HSE06 gives SnBaSi3O9 (space group P-6c2) a calculated least direct gap of 6.02 eV.
r2SCAN predicts that Tb2CTe (space group P63/mmc) (remark: 4f moments left out) has a net magnetic moment of 0.00 μB/atom.
HSE06 gives ZnBeTe2 (zinc beryllium telluride) (space group I-42d) a net magnetic moment of 0.00 μB/atom.
r²SCAN+rVV10 predicts that thortveitite (Sc2Si2O7) (space group C2/m) has a net magnetic moment of 0.00 μB/atom.
perturbation theory (r²SCAN) predicts that LuZn3N3 (lutetium zinc nitride) (space group P63/mmc) has an electronic permittivity, as AMSET was given it of 7.6.
r²SCAN+U gives BeRh2O4 (beryllium rhodium oxide) (space group Pnma) a calculated band gap of 1.32 eV.
HSE06 predicts that orthorhombic CaGe2O5 has a calculated least direct gap of 4.89 eV, a calculated band gap with spin-orbit coupling of 4.89 eV, a density of 5.07 g/cm³ and an energy above competing phases of 5 meV/atom. When CaGe2O5 (phase not stated) is measured, the density is 4.86 g/cm³.
Boltzmann equation in r²SCAN+U gives tetragonal spinel manganese orthotitanate (remark: without scattering by spins) a ratio of the best direction's lattice thermal conductivity to the worst's at 300 K by the Boltzmann equation in r2SCAN+U of 1.05, a lattice thermal conductivity in its worst direction at 300 K by the Boltzmann equation in r2SCAN+U of 6.91 W/(m K), a mean lattice thermal conductivity at 300 K by the Boltzmann equation in r2SCAN+U of 7.03 W/(m K) and a mean lattice thermal conductivity in r2SCAN+U at 300 K in grains of 50 nm of 3.1 W/(m K).
r2SCAN predicts that the (112) surface of HfWSi (hafnium tungsten silicide) (space group Pnma) has a surface energy of 2.56 J/m2.
r²SCAN+rVV10 gives Pd2SbTe (space group P-6m2) a bulk modulus of 115 GPa.
r²SCAN+rVV10 predicts that Y3ScO6 (space group R3) has a volume of 13.6 Å³/atom.
r2SCAN predicts that Cu2MgIn2S5 (copper magnesium indium sulfide) (space group Cm) has a lattice thermal conductivity in its best direction at 300 K by the Boltzmann equation in r2SCAN of 6.24 W/(m K).
r²SCAN+rVV10 predicts that the (010) surface of ZnAuGaSe3 (zinc gold gallium selenide) (space group Cm) has an ionization energy of 5.61 eV.
r²SCAN+rVV10 predicts that KCu2VS4 (potassium copper vanadium sulfide) (space group Ama2) has a largest acousto-optic figure of merit for longitudinal sound of 205.77 10⁻¹⁵ s³/kg, a largest Brillouin figure n⁷p²/ρv of 3063.7 10⁻⁹ m² s/kg, a change of the mean refractive index with pressure of 56.12 10⁻³ per GPa and a largest stress-optic coefficient of 49.1 per TPa.
r2SCAN predicts that ε-niobium(III) nitride (space group P63/mmc) has a net magnetic moment of 0.00 μB/atom.
r²SCAN+rVV10 predicts that GaSn2Bi (space group I-42d) has a density of 6.42 g/cm³, an energy above competing phases of 50 meV/atom, a cohesive energy of 3.05 eV/atom and a states at Fermi level of 0.09 per eV per atom.
r2SCAN predicts that Zr3TlN (space group Pm-3m) has a volume of 18.4 Å³/atom.
r2SCAN gives intermetallic LuMgAg (space group P-62m) a bulk modulus of 67 GPa.
r2SCAN predicts that intermetallic YRh3 (space group P63/mmc) has a formation energy of -0.60 eV/atom.
r2SCAN gives L10 CuNi a mean linear thermal expansion at 300 K in the full quasi-harmonic approximation by r2SCAN of 14.0 10⁻⁶/K, a share of the positive part of the expansion at 300 K that modes with a negative Grüneisen parameter cancel, by r2SCAN of 0.00 % and a thermal stress on silicon for each kelvin (from the expansion by r2SCAN) of 2.96 MPa/K.
r2SCAN predicts that the (20-1) surface of HfZr4O (hafnium zirconium oxide) (space group C2/c) has a work function of 4.19 eV.
Ziman's formula (on r²SCAN's electron-phonon coupling, with PBEsol's spin-orbit correction) predicts that AuCu3-type Ga3Lu has a rise of the phonon-limited resistivity with temperature at 300 K in r2SCAN, with any correction for spin-orbit coupling of 0.351 % per K.
r²SCAN, from the optical spectrum predicts that Y4Ga2O (yttrium gallium oxide) (space group I4/mmm) has a plasma energy of the free electrons of 1.62 eV.
r2SCAN predicts that Li2ZnSe2 (space group P3m1) has a Fröhlich coupling α of the electrons of 0.885, a binding of the electrons' large polaron of 30.8 meV, a mass of the electrons' large polaron of 0.199 mₑ, a Fröhlich coupling α of the holes of 1.92, a binding of the holes' large polaron of 67.1 meV and a mean energy of the longitudinal polar phonons of 34 meV.
HSE06 predicts that CdCu2SiSe3S (space group Cm) (temperature: 300) has a lattice thermal conductivity along c at 300 K by the Boltzmann equation in HSE06 of 3.19 W/(m K).
r2SCAN predicts that intermetallic CaPdIn (space group P-62m) has a formation energy of -0.75 eV/atom.
r²SCAN+rVV10 gives NdRh6Sb4 (space group P-6m2) a density of 10.42 g/cm³, an energy above competing phases of -14 meV/atom and a states at Fermi level of 0.52 per eV per atom.
r²SCAN+rVV10 predicts that Nd2O3 (neodymium sesquioxide) (space group P-3m1) has a density of 7.30 g/cm³ and an energy above competing phases of -450 meV/atom. Experiment gives it a density of 7.24 g/cm³ (hexagonal, 298 K).
r2SCAN predicts that the (001) surface of AgCuAl2S4 (silver copper aluminum sulfide) (space group I-42m) (remark: may be polar) has a surface energy of 1.30 J/m2.
r2SCAN predicts that ZnCu2SiTe4 (space group I-4) has a formation energy of -0.23 eV/atom.
the Bethe-Salpeter equation for an X-ray absorption spectrum (on r²SCAN's bands) predicts that thortveitite-type indium pyrosilicate (element: O, site: O2) (remark: at one of O's 3 sites) has a cross-section at the first peak of the O K edge by the Bethe-Salpeter equation of 1.21 Mb.
AMSET without the carriers' screening of phonons (r²SCAN's bands fitted to HSE06's, with spin-orbit coupling) gives GeSe2 (germanium(IV) selenide) (space group Fdd2) a share of polar phonons in the pure crystal's scattering of electrons at 300 K of 94 %, a ratio of the best axis's peak power factor with electrons at 300 K by AMSET to the worst axis's at that doping of 2.0, a peak power factor with electrons at 300 K by AMSET along the best axis of 9.2 μW/(cm K²), a conductivity with 10¹⁹ electrons per cm³ at 300 K by AMSET of 12 S/cm and a mobility with 10¹⁹ electrons per cm³ at 300 K by AMSET of 8 cm²/(V s).